{"compound": "C₆H₇NO₆S₂", "space_group": "P-1, #2", "method": "r2SCAN+rVV10", "me* [m₀]": 5.20}
{"compound": "O₄Se₈Sm₇V", "space_group": "Pbam, #55", "method": "r2SCAN", "me* [m₀]": 13.00}
{"compound": "Li₅O₅Re", "space_group": "C2/m, #12", "method": "r2SCAN", "me* [m₀]": 1.50}
{"compound": "MnO₈S₂Sr", "space_group": "R-3, #148", "method": "r2SCAN+U", "me* [m₀]": 0.87}
{"compound": "MnRh₅Se₈", "space_group": "F-43m, #216", "method": "r2SCAN", "me* [m₀]": 0.86}
{"compound": "LaS₃Ti", "space_group": "Pnma, #62", "method": "r2SCAN", "me* [m₀]": 1.10}
{"compound": "C₁₄H₁₁BrN₂O₄", "space_group": "P-1, #2", "method": "r2SCAN+rVV10", "me* [m₀]": 7.80}
{"compound": "Sm2US5", "space_group": "Pnma", "method": "r2SCAN", "me* [m₀]": 0.88}
{"compound": "Cl₆Li₂Np", "space_group": "P4₂/mnm, #136", "method": "r2SCAN", "me* [m₀]": 15.00}
{"compound": "Ba₄Ir₆O₁₉", "space_group": "I23, #197", "method": "HSE06", "me* [m₀]": 8.10}
{"compound": "N₃Na₄Tc", "space_group": "Cc, #9", "method": "r2SCAN", "me* [m₀]": 9.50}
{"compound": "K3NbO(AsO4)2", "space_group": "Pnma", "method": "r2SCAN", "me* [m₀]": 2.20}
{"compound": "KLi₃O₁₂Pa₄", "space_group": "Im-3, #204", "method": "r2SCAN", "me* [m₀]": 5.10}
{"compound": "C₁₀H₁₀O₄", "space_group": "P-1, #2", "method": "r2SCAN+rVV10", "me* [m₀]": 4.30}
{"compound": "ClMoNa₃O₄", "space_group": "P4/nmm, #129", "method": "r2SCAN", "me* [m₀]": 3.00}
{"compound": "AcK₃O₆Pr₂", "space_group": "C2/m, #12", "method": "r2SCAN", "me* [m₀]": 0.74}
{"compound": "CrNiO₅P", "space_group": "C2/c, #15", "method": "r2SCAN+U", "me* [m₀]": 1.40}
{"compound": "Cu2HfS3", "space_group": "P21/m", "method": "r2SCAN+rVV10", "me* [m₀]": 0.74}
{"compound": "Rb2Li2HfTe4", "space_group": "C222", "method": "r2SCAN+rVV10", "me* [m₀]": 1.10}
{"compound": "BaS₃Se", "space_group": "P2₁/m, #11", "method": "r2SCAN+rVV10", "me* [m₀]": 0.47}
{"compound": "AgBrN₂", "space_group": "Amm2, #38", "method": "r2SCAN+rVV10", "me* [m₀]": 0.41}
{"compound": "C₁₈H₁₆FN", "space_group": "P-1, #2", "method": "r2SCAN+rVV10", "me* [m₀]": 7.40}
{"compound": "rutile-type zirconia", "method": "r2SCAN", "me* [m₀]": 0.99}
{"compound": "CuGaSe₄Si", "space_group": "I-4, #82", "method": "r2SCAN", "me* [m₀]": 0.24}
{"compound": "AgMgCrF6", "space_group": "P-31c", "method": "r2SCAN+U", "me* [m₀]": 8.00}
{"compound": "VP₃O₉ (vanadium(III) metaphosphate)", "space_group": "P2₁2₁2₁, #19", "method": "r2SCAN+U", "me* [m₀]": 23.00}
{"compound": "Li3Ni2Fe2O8", "space_group": "P-1", "method": "r2SCAN+U", "me* [m₀]": 0.78}
{"compound": "RbNiCr2O8", "space_group": "P-3", "method": "r2SCAN+U", "me* [m₀]": 9.90}
{"compound": "LiHfON", "space_group": "P4/mmm", "method": "r2SCAN", "me* [m₀]": 0.10}
{"compound": "CaO₈P₂Zr", "space_group": "C2/m, #12", "method": "r2SCAN", "me* [m₀]": 2.00}
{"compound": "Rb₂NaZn₂H₅C₄O₁₄", "space_group": "P2₁/c, #14", "method": "r2SCAN+rVV10", "me* [m₀]": 0.67}
{"compound": "CrFeO₈V₂", "space_group": "C2/m, #12", "method": "r2SCAN+U", "me* [m₀]": 49.00}